Q: What does r²SCAN+rVV10 give for ZnGaAl2 (P4/mmm)?
A: The enthalpy of formation is 0.07 eV per atom.

Task: estimate the r²SCAN+rVV10 result for BaMn2Te6 (I4/mmm, #139).
Answer: enthalpy of formation -0.61 eV per atom

Q: What does DFT (r2SCAN) give for Nb3Bi2 (R-3m, #166)?
A: The enthalpy of formation is 0.01 eV per atom.

Task: estimate the PBE0 result for BaSrSiO3(CN2) (R3c).
Answer: enthalpy of formation -2.12 eV per atom

Q: What does r²SCAN+rVV10 give for AgCuHgSiTe4 (I-4, #82)?
A: The enthalpy of formation is -0.12 eV per atom.

Q: What does DFT (r2SCAN) give for LiGaGe2N4 (I-4, #82)?
A: The enthalpy of formation is -0.50 eV per atom.

Q: What does r²SCAN+D4 give for GaGeSe (P-3m1, #164)?
A: The enthalpy of formation is -0.45 eV per atom.

Task: estimate the r²SCAN+rVV10 result for ZnGa4 (R-3m, #166).
Answer: enthalpy of formation 0.12 eV per atom

Q: What does DFT (r2SCAN) give for pyrochlore bismuth stannate?
A: The enthalpy of formation is -1.61 eV per atom.

Q: What does DFT (r2SCAN) give for NiMn4N5 (I4/mmm, #139)?
A: The enthalpy of formation is -0.41 eV per atom.

Q: What does hybrid DFT (HSE06) give for strontium pyroantimonate (Sr2Sb2O7) (Fd-3m, #227)?
A: The enthalpy of formation is -2.06 eV per atom.

Q: What does r²SCANh give for MgW6O12 (R-3)?
A: The enthalpy of formation is -2.09 eV per atom.

Q: What does hybrid DFT (HSE06) give for Cs3RbPb2Si2 (P1)?
A: The enthalpy of formation is -0.16 eV per atom.

Task: estimate the DFT (r2SCAN) result for Sc2Sb3Te (P4mm).
Answer: enthalpy of formation -0.74 eV per atom

Q: What does r²SCAN+rVV10 give for rhombohedral silver bismuth selenide (R-3m, #166)?
A: The enthalpy of formation is -0.33 eV per atom.
When AgBiSe2 (P-3m1) is measured, the formation enthalpy is -94.1 kJ/mol (298 K, EMF).

Q: What does hybrid DFT (HSE06) give for lanthanum metaborate (LaB3O6) (P2_1, #4)?
A: The enthalpy of formation is -2.88 eV per atom.